Computed values

HSE06+D3 run on stannite CuInS4Zn2 finished: V/N = 19.9 Å³ per atom
DFT-r2SCAN run on rhombohedral As3Sc4Se (R-3m), (01-18)-oriented surface finished: work function Φ = 3.66 eV
DFT-r2SCAN run on trigonal Ir2O6Ra (P-31m) finished: incompressibility = 94 GPa
r²SCAN+rVV10 run on orthorhombic Mg2O3Zn (Immm) finished: E_form = -2.55 eV/atom
DFT-HSE06 run on rhombohedral Ag24BrF7S8 (R3) finished: calculated bandgap = 1.47 eV
DFT-PBEsol run on rhombohedral Al3CuSc2 (R-3m) finished: incompressibility = 99 GPa
r²SCAN+rVV10 run on Ag2CuSnS4 (I-42m), (102) surface finished: work function Φ = 5.71 eV
RPBE run on triclinic Au4DyPd7 (P-1), (-121)-oriented surface finished: work function Φ = 4.62 eV
r²SCAN+rVV10 run on orthorhombic Bi2CoY6 (Imm2) finished: shear modulus = 35 GPa, elastic modulus (E) = 87 GPa
DFT-HSE06 run on AgMg4Ti5O16 (P1) finished: calculated bandgap = 1.56 eV
r²SCAN+rVV10 run on monoclinic I2O11S2 (P21/c) finished: shear modulus = 15 GPa, elastic modulus (E) = 37 GPa
DFT-r2SCAN run on Sr5In2Bi6 (Pbam), (120) surface finished: non-dissociative H2O adsorption energy with the r2SCAN functional = -1.02 eV
r²SCAN+rVV10 run on MgBe2As2 (P-3m1), (10-11) surface finished: γ_surf = 0.65 J m⁻²
DFT-HSE06 run on LaY7O12 (C2/c) finished: calculated bandgap = 5.57 eV
the study of adsorption in HSE06+D4 (starting from r²SCAN's structures) run on Ba7Nb4MoO20 (P-3m1), (0001) surface, slab: large finished: HSE06-D4 adsorption energy of CO = -0.27 eV
r²SCAN+U run on monoclinic CaCu2O8V2 (P21/c), (10-2)-oriented surface finished: γ_surf = 0.65 J m⁻²
DFT-r2SCAN run on AgMgGaTe3 (I-42d), (106) surface finished: γ_surf = 0.36 J m⁻²
DFT-r2SCAN run on hexagonal Al3IrZr2 (P63/mmc) finished: V/N = 17.0 Å³ per atom
DFT-PBEsol run on monoclinic C6HfNb5 (C2/m), He_i center finished: E_b of one added He atom = -5.26 eV, effective volume of one added helium atom = 5.6 Å³, change in the cell's net magnetic moment due to a single helium interstitial = 0.00 μ_B
r²SCAN+rVV10 run on Ga7SbSe20 (Cm), (10-1) surface finished: γ_surf = 0.14 J m⁻²
DFT-r2SCAN run on β-CoGa finished: shear modulus = 93 GPa, elastic modulus (E) = 238 GPa
DFT-r2SCAN run on monoclinic La2O12W3 (C2/c) finished: E_form = -2.87 eV/atom; vs lab value: formation enthalpy = -4540 kJ/mol, or -2.768 eV/atom
r²SCAN+U run on GeV2O6 (P-1), (01-1) surface finished: ΔE_ads(H2O) at a metal/metalloid cation site = -0.78 eV, ΔE_ads(NH3) at a metal/metalloid cation site = -1.18 eV, ΔΔE_ads(H2O − NH3) at a metal/metalloid ion site = 0.40 eV
DFT-r2SCAN run on triclinic Ag3F14Zr2 (P-1) finished: V/N = 14.9 Å³ per atom
DFT-r2SCAN run on TaPt6Al (P4/mmm) finished: shear modulus = 106 GPa, elastic modulus (E) = 280 GPa
G0W0 with spin-orbit coupling run on rhombohedral Al4CdSSb4 (R3m) finished: calculated bandgap = 1.36 eV
HSE06, as a correction to r²SCAN+U+rVV10 run on monoclinic Ca2Mn3O8 (C2/m), (31-1)-oriented surface (remark: about 3.4 eV less on a face of like energy) finished: ionization energy (HSE06) = 7.32 eV, HSE06 electron affinity of the most stable surface = 3.96 eV
DFT-r2SCAN run on tetragonal Hg2Mg (I4/mmm) finished: E_form = -0.13 eV/atom; vs lab value: formation enthalpy = -60.5 kJ/mol, or -0.209 eV/atom (298 K, Knudsen effusion mass spectrometry)
DFT-r2SCAN run on cubic Al7Cr (Fm-3m) finished: mean formation energy of a set of vacancies = 0.49 eV
DFT-r2SCAN run on Zr3As (P42/n), (110) surface finished: work function Φ = 3.15 eV
HSEsol run on monoclinic Ga2Mn3O8 (C2/m) finished: E_form = -1.96 eV/atom
DFT-r2SCAN run on NdMgCu4 (F-43m), (331) surface finished: γ_surf = 1.33 J m⁻²